Calculations on a Ga atom (neighbours O at 1.83, 1.83, 1.85 and 1.91 Å; nearest metal Ga at 2.96 Å; 3.72 Å from the defect) at an O vacancy (charge +1; the missing O was bonded to 2 Ga and 1 Zn; nearest metals Ga at 1.6 Å, Ga at 1.7 Å, Zn at 2.2 Å, Ga at 2.9 Å and Ga at 3.2 Å) in amorphous gallium zinc oxide with an atomic Ga:Zn ratio of 5:1 with LAK on r2SCAN geometries (remark: a learned potential made the glass; this form is never the stable one in HSE06) yield an integrated s spin density within the atom's PAW sphere of 0.006 electrons, a n_p↑ − n_p↓ within the atomic PAW sphere of 0.004 electrons and a l = 2 spin population in the atom's PAW augmentation sphere of 0.001 electrons.